Simulation summary

RuCp2 adsorbed on bare InP(110), coverage 0.68 × 10¹⁴ cm⁻², molecular state by r2SCAN+rVV10 → min. d(C–In), adsorbate C to surface In 2.72 Å, largest C-C bond length change upon adsorption 0.018 Å, largest Ru-C bond length change upon adsorption -0.016 Å
AlMe3 adsorbed on fluorinated bixbyite In2O3(111), with 10.1 F per nm², coverage 0.56 × 10¹⁴ cm⁻², molecular state by r2SCAN+rVV10 (remark: partly dissociated, with a bond stretched by over 18%; one of several forms of this termination; at best metastable, as a reacted form is lower in r2SCAN+rVV10) → min. d(C–In), adsorbate C to surface In 2.21 Å, min. d(Al–F), adsorbate Al to surface F 1.76 Å, largest Al-C bond length change upon adsorption 0.481 Å